Within DFT-r2SCAN, RhAsSe [P213] (on the lattice of RhAsTe) is found to have an average nearest-neighbor distance ⟨d_NN⟩ of 2.513 Å and an average Se-site bond length (4 nearest neighbors) of 2.599 Å.

Ta2NbRu [P4/mmm] (-2.25% biaxial strain in the (100) plane) was studied in DFT-PBEsol, where its minimum optical phonon frequency ω_min at the Γ point (imaginary modes negative) equals 126.1 cm⁻¹.

Within HSEsol, ZrTi2O [Cmmm] is found to have a volume per atom of 14.3 A^3/atom.

MgRh6Si4 [P-6m2] was studied in SOGGA, where its electronic density of states near the Fermi level (within about 0.4 eV) equals 0.370 states/eV per atom.